crystal & space group & system & method & remark & result \\
\hline
diamond cubic Si & Fd-3m & Zn on Si's site next to interstitial C & r2SCAN & Zn_Si–C_i(+1) can rearrange into a lower defect; Zn_Si–C_i(+1) has rearranged away from the named sites; the host may rearrange around Zn_Si–C_i(+1); Zn_Si–C_i(0) can rearrange into a lower defect; Zn_Si–C_i(0) has rearranged away from the named sites; the host may rearrange around Zn_Si–C_i(0); Zn_Si–C_i can rearrange into a lower defect & transition level above valence band (+1/0) -0.83 eV \\
AgBS2 & R3c & interstitial Ag & r²SCAN with HSE06 band edges & further charges may be stable & transition level above valence band (+1/-1) 2.02 eV; transition level below conduction band (+1/-1) 1.02 eV \\
CdLi$_2$SiS$_4$ & Pmn2$_1$ & indium on the cadmium site & DD-RSH-CAM & - & transition level above valence band (+1/0) 3.50 eV; transition level below conduction band (+1/0) 1.27 eV; transition level above valence band (0/-1) 3.52 eV; transition level below conduction band (0/-1) 1.25 eV \\
Ti$_2$PbO$_6$ & C2/m & antimony on the lead site & HSE06 & - & transition level above valence band (+1/-1) 1.86 eV; transition level below conduction band (+1/-1) 0.37 eV \\